Calculated properties

When a substitutional Co impurity at the Ni site in cubic BaSrNiMoO₆ (space group F4̄3m, cubic) (1 in every 4 substituted) is calculated with GGA-PBEsol (remark: doubtful), the calculated largest energy gap near the Fermi level is 0.268 eV. When monoclinic PdSnSe₃ (space group C2/m, monoclinic) is calculated with CAM-B3LYP, the calculated largest energy gap near the Fermi level is 3.767 eV and the calculated energy gap between occupied and unoccupied states is 3.767 eV. We ran BEEF-vdW on the neutral Li interstitial in rhombohedral KB₂SbO₆ (space group R3̄, rhombohedral) (40-atom supercell) and found that its calculated largest energy gap near the Fermi level is 2.318 eV and its calculated energy gap between occupied and unoccupied states is 0.172 eV. We ran r²SCAN+D3(BJ)+SOC on a substitutional Br impurity at the I site in rhombohedral Na₂ScO₆I (space group R3̄, rhombohedral) (1 in every 4 substituted) and found that its calculated largest energy gap near the Fermi level is 1.636 eV and its calculated energy gap between occupied and unoccupied states is 1.636 eV.